Simulation summary

The band of the antisymmetric N-H stretch of hydrogen-bonded NH2 bonded to Si (the lower in wavenumber of 2 such; 3 modes per cell) at the reacting site after the step N-MoF5* + N2H4 → N-MoF4(NHNH2)* + HF (earlier: MoF6 binds at N-H and loses F as HF; one surface proton had also moved) on NH2/NH-terminated β-Si3N4(0001) (6.0 NH2 nm⁻², 6.0 NH nm⁻²) (cell covering 1.5 square nanometres) was studied in r2SCAN+rVV10 (remark: such values missed their lab check in r2SCAN+rVV10; the product may have lower forms), where its harmonic wave number of the lowest-energy mode in the band equals 3556 cm⁻¹ and its harmonic vibrational frequency of the band's highest mode equals 3575 cm⁻¹.
RhF3 on Al/Rh-terminated RhAl(110) was studied in r2SCAN+rVV10//rev-vdW-DF2 (remark: the same calculation in rev-vdW-DF2 missed its lab check; some starts fell apart, so it may be short-lived), where its adsorption energy ΔE_ads (exothermic negative) equals -5.14 eV and its formation energy referenced to solid Rh and gas-phase HF and H2 equals -0.42 eV.
F_O in quartz (SiO2) [P3221, trigonal] (net magnetization 0 μB (q = +1), 1 μB (q = 0)) was studied in DFT-HSE06 (remark: one charge is never the lowest (negative U); from an extrapolated curve; such values missed their lab check), where its reorganization energy in charge state 0, from the optimized geometry of charge state +1 equals 3.71 eV.
Within r2SCAN+rVV10, 4-atom In cluster on the Cu(100) surface (most stable structure located, not reacted with the substrate) (remark: this method missed its lab check) is found to have an Eb/n relative to isolated adatoms (positive = attractive) of 0.04 eV, an energy cost of splitting off one atom as an isolated adatom of 0.10 eV, a binding energy per atom relative to free atoms (positive = bound) of 3.17 eV and a dissociation energy into adsorbed 2-atom and 2-atom clusters of 0.10 eV.
A surface Mo atom (bonded to O and 10 Mo, and to S of the adsorbate; 1.1 Å below the adsorbate-free surface's top heavy atom) beside reacted H2S (split into SH (on Mo) and H (on Mo)) on Mo(110)-(2×1) with 0.5 ML of O in threefold hollow sites (areal coverage of 0.89 per square nanometer) was studied in r2SCAN ΔSCF on r2SCAN+rVV10 geometries (remark: other products may be lower), where its molybdenum 3d5/2 electron binding energy below the Fermi level after calibration against a single experimental peak equals 228.13 eV, its Mo 3d5/2 core-level shift with respect to the substrate line equals 0.24 eV, its Mo 3d5/2 CLS in the initial-state approximation, relative to the substrate peak equals 0.35 eV and its ΔBE_final(Mo 3d5/2) vs. substrate peak equals -0.11 eV.
the dissociation of gas-phase RuCl3Br⁺ into RuCl3⁺ and Br was studied in ωB97M-V//ωB97X-D3(BJ) (remark: not checked against measurements), where its D(0 K) equals 1.87 eV.
Within r2SCAN+rVV10, indium-doped HfO2, monoclinic P21/c polymorph, 6.25% cation-site substitution, 1.56% of O sites vacant as compensation (lattice-matched to the polar phase's (001) plane under -2% biaxial strain, own minimum-energy orientation, cation disorder from a single Hf30In2O63 SQS) is found to have a Bader charge of In (average) of 2.00 e, a Bader charge of Hf (average) of 2.71 e and a Bader charge of O (average) of -1.36 e.
A surface Zn atom (bonded to H and 3 O; 1.1 Å below the adsorbate-free surface's top heavy atom) beside intact adsorbed SiH2I2 on bare amorphous InGaZnO4 (coverage 0.86 per nm²) was studied in PBEsol ΔSCF on r2SCAN+rVV10 geometries (remark: its lab check passed, but had no case like this; one small patch, and a learned potential made the glass; at best metastable, as a reacted form is lower), where its Zn 2p3/2 core-level shift with respect to the substrate line equals 1.25 eV.
Within rev-vdW-DF2//r2SCAN+rVV10, the reaction BCl3(g) + H* → BCl2* + HCl(g) (exchange with a surface group; the two bonds swap partners) at a surface Ge atom on hydrogen-terminated Ge(111) surface (cell cross-section 1.25 nm² parallel to the surface) (remark: not checked against measurements) is found to have a reactant adsorption energy (negative if bound) of -0.22 eV, a reaction energy ΔE, separated reactants → separated products of 0.51 eV, a reaction energy from separated reactants to adsorbed products, before desorption of 0.36 eV and an E_des of the gaseous product of 0.16 eV.
Within scalar-relativistic Hartree-Fock, a free pair of neutral technetium and rhodium atoms (lowest-energy electronic solution found, vs. two non-interacting atoms) (remark: not checked against measurements) is found to have a pair potential V(r) at r = 0.3 Å of 11353.6 eV, a pair potential V(r) at r = 0.35 Å of 7808.8 eV, a pair potential V(r) at r = 0.4 Å of 5404.3 eV, a pair potential V(r) at r = 0.45 Å of 3817.6 eV, a pair potential V(r) at r = 0.5 Å of 2789.1 eV and a pair potential V(r) at r = 0.6 Å of 1591.5 eV.
Within r2SCAN + transition-state theory with r2SCAN vibrations, the Pd adatom on Pd/Si-terminated Fe2P-type Pd2Si(11-21) (top atoms shifted to the lowest form found in the cut's own cell) (remark: this method missed its lab check on pure metals' adatoms; the vibrations may not be converged with the k-points; the crystal distorts easily, so it may depend on the cell; may be far off, as the crystal is nearly unstable; the path runs obliquely to this direction) is found to have a log10 D_defect (cm²/s) at 300 °C, ⊥ [11-2] of -7.7, a log10 of the surface mass-transport diffusivity δD (cm³/s) at 100 °C across [11-2], stoichiometric crystal of -29.9, a log10 of the surface mass-transport diffusivity δD (cm³/s) at 300 °C across [11-2], stoichiometric crystal of -22.5 and a log10 of the surface mass-transport diffusivity δD (cm³/s) at 400 °C across [11-2], stoichiometric crystal of -20.4.
the reaction V(O)H(g) + e⁻ → VO⁺(g) + H⁻(g) + e⁻ was studied in ωB97M-V//ωB97X-D3(BJ) (remark: not checked against measurements), where its thermochemical threshold at 0 K equals 9.04 eV.
a free-standing (001) film of 2 cation layers cut from tetragonal (P42/nmc) ZrO2 (indexed on a 3.6 × 3.6 × 5.2 Å cell, with 2 H2O taken up on each face per 26 Å² cell) was studied in one-shot HSE06 on r2SCAN+rVV10 orbitals and geometries (remark: the same calculation in r2SCAN+rVV10 missed its lab check; the film left that phase as it relaxed, and what it became depends on the search), where its integral adsorption energy per H2O, starting from the uncovered film (negative for exothermic uptake) equals -0.988 eV.
Within PBE0-D3(BJ), the gas-phase reaction Rh(iPr-amd)3 + H2 → RhH(iPr-amd)2 + HiPr-amd (iPr-amd: N,N'-diisopropylacetamidinato) (remark: not checked against measurements; oxidative addition wasn't searched) is found to have an enthalpy of activation at 298 K (one step, relative to separated reactants) of 122.4 kJ/mol and an entropy of the transition state relative to the separated reactants at 298 K and 1 bar, single step of -123 J/(mol K).
Within r2SCAN+rVV10, an unsupported (111) nanosheet comprising 5 cationic layers of orthorhombic Pca21-Hf0.5Zr0.5O2 (polarization along the c axis, alternating Hf/Zr layers, per 45 Å² surface cell: 2 adsorbed H2O per side, 1 H⁺ moved from the positive to the negative side) (remark: not checked against measurements) is found to have a polar displacement at the film center normalized to the bulk value (along the bulk polar direction) of 105 %, an in-plane polar displacement of cations relative to anions at the film centre (magnitude) of 0.245 Å and a mid-film polar displacement δz (cations relative to anions, z toward the positive face) of 0.177 Å.
the metathesis reaction Ti(CH3)Cl3 + AlH3 → TiHCl3 + AlH2(CH3) in the gas phase was studied in transition-state theory with Eckart tunneling on r2SCAN-D4//ωB97X-D3(BJ) (remark: not checked against measurements; a lower saddle may exist; overstated, as the saddle lies below the reactants), where its log10 k at 100 °C (high-pressure limit, k in cm³ molecule⁻¹ s⁻¹) equals -13.9, its log10 k at 200 °C (high-pressure limit, k in cm³ molecule⁻¹ s⁻¹) equals -13.8, its log10 k at 300 °C (high-pressure limit, k in cm³ molecule⁻¹ s⁻¹) equals -13.8 and its log10 k at 400 °C (high-pressure limit, k in cm³ molecule⁻¹ s⁻¹) equals -13.7.